DFT results

hydroxylated α-Al2O3(0001) surface with 15.3 bridging OH groups per nm², N atom (in C4H12N2Sb; bonded to 2 C and Sb; accepting an H bond from O; one of 2 alike) of the adsorbed product of the step O-H* + Sb(NMe2)3 → O-Sb(NMe2)2* + HNMe2, at a coverage of 0.73/nm² by r2SCAN ΔSCF on r2SCAN+rVV10 geometries (remark: not checked against measurements; the product may have lower forms) => initial-state part of the N 1s shift (relative to N bonded to 2 C and Sb in gaseous Sb(NMe2)3) -0.04 eV
clean C54-TiSi2(001), N atom (bonded to 2 C and Hf; one of 2 alike) of intact adsorbed Hf(NEtMe)4, at a coverage of 0.64/nm² by r2SCAN ΔSCF on r2SCAN+rVV10 geometries (remark: not checked against measurements; the thin slab distorts; the surface is metastable, as it has a lower form) => initial-state part of the N 1s shift (relative to N bonded to 2 C and Hf in gaseous Hf(NEtMe)4, after adding the adsorbate-free surface's work function) 0.87 eV
TiN(111), with a full layer of O in the places of the next N, and H on one O in three, N atom (in C12H35HfN4; bonded to H, 2 C and Hf; donating an H bond to O; one of 3 alike) of reacted Hf(NEtMe)4 (turned into C12H35HfN4 (with H3 from the slab, on O)), coverage 0.62 per nm² by r2SCAN ΔSCF on r2SCAN+rVV10 geometries (remark: not checked against measurements; an idealized termination; other products may be lower) => initial-state part of the N 1s shift (relative to N bonded to 2 C and Hf in gaseous Hf(NEtMe)4, after adding the adsorbate-free surface's work function) 2.83 eV
Si4O5N2 on Si(001), N atom (bonded to 3 Si at 1.75 to 1.88 Å; 2.9 Å from the defect's centre; 2.0 Å into the amorphous Si4O5N2 from the interface) at an N vacancy (charge 0; spin moment 1 μB; 1.6 Å into the amorphous Si4O5N2 from the interface) in a stack by PBEsol ΔSCF on HSE06 geometries (remark: atoms' shifts narrowly missed their lab check; one small model of the interface; the carrier is trapped on other atoms nearby) => initial-state part of the defect-induced N 1s BE shift (same atom, with vs. without the defect) 0.20 eV, final-state component of the N 1s CLS vs. the same atom in the defect-free cell -0.13 eV
hydroxyl-covered hexagonal La2O3(0001) bearing 10.0 OH groups per square nanometer, N atom (in C7H12NOZr; bonded to 2 C and Zr; accepting an H bond from O) of the adsorbed product of the step O-Zr(C5H5)(NMe2)2* + H2O → O-Zr(C5H5)(NMe2)(OH)* + HNMe2 (earlier: ZrCp(NMe2)3 binds at O-H and loses NMe2 as HNMe2), at a coverage of 0.83/nm² by r2SCAN ΔSCF on r2SCAN+rVV10 geometries (remark: not checked against measurements; one of several forms of this termination; the surface is metastable, as it has a lower form; the product may have lower forms) => initial-state part of the N 1s shift (relative to N bonded to 2 C and Zr in gaseous ZrCp(NMe2)3, a mean over 3 such atoms) -1.18 eV
distorted form of the adsorbate-free c-TaN(100) surface, N atom (bonded to 2 C and Si, and to Ta of the surface; one of 2 alike) of intact adsorbed SiH(NMe2)3, at a coverage of 0.65/nm² by r2SCAN ΔSCF on r2SCAN+rVV10 geometries (remark: not checked against measurements; the thin slab distorts; the surface is metastable, as it has a lower form; the slab is probably too thin, so it may be 0.4 eV off) => initial-state part of the N 1s shift (relative to N bonded to 2 C and Si in gaseous SiH(NMe2)3, after adding the adsorbate-free surface's work function) 1.43 eV